Computed values

polar orthorhombic (Pca21) ZrO2 with Gd on 6.25% of the cation sites, Ti on 3.12% of the cation sites and compensating vacancies on 1.56% of the O sites, stress-free, one quasi-random Zr29Gd2TiO63 cell, uniform polarization reversal through the tetragonal structure by r²SCAN+rVV10 -> mean travel of the anions relative to the cations 0.520 Å, effective charge of an anion over its travel -1.97 e
SiH₄ on the fluorinated (0001) surface of wurtzite ZnO, bridging F density 5.6 nm⁻², undissociated, 0.92 molecules/nm² by r²SCAN+rVV10 (remark: the slab has an unscreened polarization field; a bond of the surface opens) -> net Bader charge on the adsorbate 0.32 e, vacuum level shift on adsorption 0.02 eV
surface reaction NiCl₂* + SiCl₃* ⟶ NiCl* + SiCl₄* on the Si-terminated NiSi₂(111) slab by rev-vdW-DF2 (remark: this method missed its lab check; a lower minimum lies just before the saddle; only an estimate, as no saddle converged; further bonds break past the saddle) -> activation barrier from the separately adsorbed reactants 0.58 eV
clean Cu(111) surface, reaction HfCl4 → HfCl3* + Cl* at a full inhibitor layer of acetylacetone (enol) (bound by Hacac → C5H7O2* + ½ H2; 2.7 per nm²), less one molecule per cell,, 1.48 nm² surface unit cell, gas-phase pressure of 10 Pa by transition-state theory on rev-vdW-DF2//r²SCAN+rVV10 (remark: not checked against measurements; its electronic state is in doubt; with estimated vibrations) -> Arrhenius activation energy of the reaction from the adsorbed state (250 °C) 1.11 eV, log10 of the rate constant of the reaction from the adsorbed state in s⁻¹ (250 °C) 2.4, log10 of the forward rate per site in s⁻¹, ignoring the reverse reaction (250 °C) 2.4
alpha-trisilicon tetranitride, Hf_{Si}, Wyckoff position 6c, coordinated by 4 N at an average distance of 1.74 Å by r²SCAN (remark: the spin is unsure) -> local moment on the Hf atom (charge -3, in its PAW sphere) 0.36 μB
Si₃Ge in the P-4m2 structure with 2.08% substitution of Si by Al (7.5×10²⁰ cm⁻³), ordered alloy, periodic array of neutral dopants, site beside 2 Si and 2 Ge, at the undoped r2SCAN lattice, site symmetry mm2, no spin-orbit coupling by LAK on r²SCAN geometries (remark: not checked against measurements; another form is close in energy, and other methods may prefer it) -> Fermi level below the valence band edge 0.256 eV, Fermi level below the conduction band edge 1.129 eV
Si(100)-(2×1) surface with all dimers doubly occupied by H (one per dimer atom), one impact of a neutral 25 eV Ar atom, incident along the normal, aimed at a point 0.1 Å from the middle of the widest gap between the top atoms, on a line that passes 1.91 Å from Si 1.2 Å below the top and 0.15 Å from Si 2.5 Å below the top, slab at 0 K, depths below the host's highest atom, negative above it by r²SCAN molecular dynamics (remark: one trajectory, not a mean) -> distance from the projectile to its nearest atom (at 1.2 fs) 3.03 Å, distance from the projectile to its nearest atom (at 7.1 fs) 2.81 Å, distance from the projectile to its nearest atom (at 13 fs) 2.74 Å, distance from the projectile to its nearest atom (at 19 fs) 2.80 Å, distance from the projectile to its nearest atom (at 25.1 fs) 2.39 Å, distance from the projectile to its nearest atom (at 31.6 fs) 2.02 Å
monoclinic ZrO2 (P21/c), Ge on Zr's site by HSE06 -> distance from the Ge atom to its nearest neighbour, O (charge +2) 1.84 Å, displacement of the Ge atom from the lattice site (charge +2) 0.46 Å, distance from the Ge atom to its nearest neighbour, O (charge 0) 1.86 Å, displacement of the Ge atom from the lattice site (charge 0) 0.21 Å, distance from the Ge atom to its nearest neighbour, O (charge -2) 1.94 Å, displacement of the Ge atom from the lattice site (charge -2) 0.30 Å
aqueous hydrolysis of the silicon model compound SiH₂(OH)-Si(SiH₃)₃ at the Si-Si bond, adduct-free direct route in pure H₂O, 3 explicit waters in addition to the reactants by ωB97M-V/SMD//B3LYP-D4 (remark: this method missed its lab check) -> gas-phase electronic part of the Gibbs energy barrier at 25 °C 158.6 kJ/mol, continuum solvation part of the Gibbs energy barrier at 25 °C -116.0 kJ/mol, zero-point part of the Gibbs energy barrier at 25 °C -6.3 kJ/mol, thermal enthalpy part of the Gibbs energy barrier at 25 °C 3.9 kJ/mol, entropic (-TΔS) part of the Gibbs energy barrier at 25 °C 31.3 kJ/mol
non-crystalline In–Ga–Zn oxide with [In]:[Ga]:[Zn] = 1:3:6, O atom (neighbours Ga at 1.89 Å (which has 4 O), Ga at 1.90 Å (3 O), Zn at 2.22 Å (4 O), Zn at 2.32 Å (5 O); 2.78 Å from the defect) at an O vacancy (charge +1; the missing O was bonded to 2 Ga and 1 Zn; nearest metals Ga at 1.8 Å, Zn at 2.2 Å, Ga at 2.3 Å, Zn at 3.1 Å and Ga at 3.1 Å) by LAK on r²SCAN geometries (remark: not checked against measurements; a learned potential made the glass; it may ionize in a larger cell; this form is never the stable one in HSE06) -> isotropic ¹⁷O hyperfine coupling -84.0 MHz, principal ¹⁷O hyperfine value (smallest in size) -72.0 MHz, principal ¹⁷O hyperfine value (middle in size) -72.0 MHz, principal ¹⁷O hyperfine value (largest in size) -109 MHz
GaAs (F-43m) at a substitutional Sn doping level of 6.9×10²⁰ cm⁻³ (Ga-site dopant fraction x = 3.12%), periodically repeated neutral dopants, lattice constants fixed at the undoped r2SCAN values, no SOC by r²SCAN (remark: the same calculation in HSE06 missed its lab check) -> calculated change in the band gap on doping (between the host-like band edges) -0.031 eV
perovskite SrTiO3 with 5 Ca for Sr in 8 formula units, one quasi-random cell, stress-free, space group Pm by r²SCAN+rVV10 (remark: not checked against measurements) -> share of O in the valence band edge 0.96, share of Ti in the conduction band edge 0.94
amorphous carbon-doped silicon oxide (SiCOH) with a methyl/Si molar ratio of unity (represented by Si₂₂C₂₂O₃₃H₆₆), reaction Si-CH3 + NH3 → Si-NH2 + CH4 of one molecule with one Si-CH3 bond, pre-reactive complex, one typical scissile bond (1.84 Å), attack at Si bearing 3 O and 1 C, leaving-group C attached to 3 H and 1 Si at 109°, 111° and 113° to the scissile bond by r²SCAN+rVV10 (remark: the glass is a bond-switching model; other bonds change too) -> Bader charge of the attacked Si 3.15 e, Bader charge of the leaving C -0.75 e, Bader charge of the molecule's N -1.30 e, Bader charge of the transferred H 0.42 e
Ta((CH3)3CN)(N(CH3)2)3 adsorbed on Al-terminated Al3Ta(110) precovered with 15.1 H per nm², simulation cell of 1.86 nm² in the surface plane by rev-vdW-DF2 (remark: this method missed its lab check on clean surfaces) -> adsorption energy (negative if bound) -1.08 eV
wurtzite AlN with La on 8.33% of the cation sites, (0001) film at +3% biaxial strain, one quasi-random Al44La4N48 cell, uniform polarization reversal through the layered hexagonal structure by HSE06 on r²SCAN+rVV10 geometries (remark: not checked against measurements) -> switching barrier 260.8 meV per formula unit
amorphous WO₃ with an OH density of 4.1 nm⁻², as a model of native W oxide, reaction C2H3O2* + H2O → AcOH + OH* at a full inhibitor layer of acetic acid (bound by AcOH + OH* → C2H3O2* + H2O; 3.4 per nm²), 1.46 nm² surface unit cell, gas-phase pressure of 10 Pa by transition-state theory on rev-vdW-DF2//r²SCAN+rVV10 (remark: r2SCAN+rVV10 missed its lab check on layers' densities and losses; a higher saddle may lie on the way; one patch of a glass that a learned potential made) -> log10 of the reaction probability per collision (250 °C) -13.9
gas-phase ion-pair dissociation e⁻ + VO(NH₂) → V(NH₂)⁺ + O⁻ + e⁻ by CCSD(T)//ωB97X-D3(BJ) (remark: not checked against measurements; some of this molecule's thresholds have a large triples correction) -> thermochemical threshold energy at 0 K 11.70 eV
charge-compensated Er-doped tetragonal ZrO₂ (P42/nmc) with Er on 6.25% of cation sites and vacancies on 1.56% of O sites, on a (001) polar-phase template at 0% epitaxial strain, in its own energetically favored orientation, one Zr₃₀Er₂O₆₃ quasirandom configuration by r²SCAN+rVV10 (remark: this method missed its lab check) -> mean static permittivity (at fixed strain) 45.5, static permittivity normal to the film (at fixed strain, with its fourfold axis in the film's plane) 59.2, lowest principal static permittivity (at fixed strain) 19.9, middle principal static permittivity (at fixed strain) 53.7, highest principal static permittivity (at fixed strain) 62.8
wurtzite AlN with Mg and Hf substituting for 25% and 25% of all cations, respectively, and confined to every second (0001) plane, supercell of Al₂₄Mg₁₂Hf₁₂N₄₈, σ_ij = 0 for all components by HSE06 -> static permittivity perpendicular to c (at fixed strain) 9.62, static permittivity along c (at fixed strain) 11.73
a-Ta₂O₅ with a surface OH coverage of 4.7 per nm², reaction O-H* + Hf(OtBu)4 → O-Hf(OtBu)3* + tBuOH (Hf(OtBu)4 = tetrakis(tert-butoxo)hafnium), 1.27 nm² surface unit cell, gas-phase pressure of 10 Pa by transition-state theory on optB88-vdW//r²SCAN+rVV10 (remark: not checked against measurements; one patch of a glass that a learned potential made; the slab has a lower form) -> Arrhenius activation energy of desorption of the gaseous product (250 °C) 0.94 eV, log10 of the rate constant of desorption of the gaseous product in s⁻¹ (250 °C) 10.0
clean C54-TiSi₂(001), C atom (bonded to H and 2 C) of intact adsorbed hexafluoroacetylacetone (enol), adsorbed at an areal density of 0.64/nm² by RPBE ΔSCF on r²SCAN+rVV10 geometries (remark: not checked against measurements; the thin slab distorts; the surface is metastable, as it has a lower form) -> core-level C 1s binding-energy shift (relative to C bonded to H and 2 C in gaseous Hhfac, after adding the adsorbate-free surface's work function) -3.36 eV
α-aluminum(III) oxide (R3̄c), (C_{O}–C_{Al}) defect complex, charge -3, atom: C with 1 C at 1.25 Å and 1 Al at 2.06 Å, part of the defect by r²SCAN -> Bader charge of C (ground state) -0.94 e
solid Zr(C6H6NO)2(NMe2)2 (C6H6NO has SMILES Cc1cccc([O-])n1), P1̄ molecular solid, 2 f.u. in each primitive cell, hypothetical packing borrowed from the analogous titanium compound by rev-vdW-DF2 -> density 1.466 g/cm³
indium gallium oxide (amorphous, 3 In per 1 Ga), O atom (bonded to 4 In at 2.11 to 2.29 Å), defect-free quenched configuration #3 by LAK on r²SCAN geometries (remark: such values missed their lab check; a learned potential made the glass; the sign means little, as η is near 1) -> quadrupole coupling C_Q of ¹⁷O -1.04 MHz
the gas-phase dissociative electron attachment e⁻ + GeCl2(NH2) → GeCl2⁻ + NH2 by B2GP-PLYP-D3(BJ)//ωB97X-D3(BJ) (remark: not checked against measurements) -> thermochemical threshold energy at 0 K 0.20 eV
Nb substituting for S in free-standing monolayer 2H-WS₂ by rev-vdW-DF2 (remark: not checked against measurements) -> formation energy when neutral (from bcc Nb and α-S) 4.68 eV
AlH(CH₃)₂ + HCl → AlH(CH₃)Cl + CH₄ (gas-phase protonolysis) by PW6B95-D3(BJ)//ωB97X-D3(BJ) (remark: the same calculation in ωB97M-V missed its lab check on activation energies) -> activation enthalpy at 298 K (from separated reactants, singlet path) -5.7 kJ/mol
aqueous acid attack by H₃O⁺ on cluster-modeled SiO₂ (Si(OH)₃-OSi(OH)₃) with hydrolytic Si-O bond rupture, no further explicit waters, etchant at 1 mol/L, associative path by LC-ωPBE-D3(BJ)/SMD//B3LYP-D4 (remark: this method missed its lab check; the change with temperature is unreliable; with so few waters the separated reactants lie too high, so the etchant seems too reactive) -> log10 of the Eyring rate per bond in s⁻¹ (80 °C, 1 mol/L of etchant) -0.8, log10 of the Eyring rate per bond in s⁻¹ (160 °C, 1 mol/L of etchant) 1.9
gas-phase reaction CH3CH(CH3)NCHCH3 → CH3CHCH2 + CH3CHNH by CCSD(T)//PBE0-D3(BJ) (remark: the same calculation in ωB97M-V missed its lab check on main-group barriers) -> activation enthalpy at 298 K (one step) 277.9 kJ/mol
ferroelectric orthorhombic hafnium(IV) oxide, (V_{O}–F_{O}) defect complex, minimum-energy configuration at every charge state by r²SCAN (remark: not checked against measurements) -> relaxation volume (charge 0) -0.9 Å³
reaction Ir(chd)* + O* → Ir* + cyclo[CH(O)CHCH2CH2CHCH]* on Ir(111), chd: 1,3-cyclohexadiene by rev-vdW-DF2 (remark: this method puts whole depositions too far uphill) -> reaction energy (each species adsorbed separately) 1.05 eV
non-crystalline In–Ga–Zn oxide with [In]:[Ga]:[Zn] = 2:1:1, Zn atom (bonded to 4 O; to 5 O without the defect; 3.20 Å from the defect) at interstitial H (charge -1; as H on metal; nearest metals Zn at 1.6 Å, Zn at 1.7 Å, In at 2.6 Å, Ga at 2.9 Å and Zn at 3.2 Å) by r²SCAN (remark: not checked against measurements; a learned potential made the glass; usually not the lowest form at this charge; includes a lasting rearrangement of the glass; without the cell's charged background, about 0.2 eV higher per unit of positive charge; with the core hole its sign may differ) -> initial-state Zn 1s binding-energy shift (relative to its element's mean in the defect-free film) -0.10 eV, initial-state Zn 1s binding-energy shift (relative to the same atom without the defect) -0.12 eV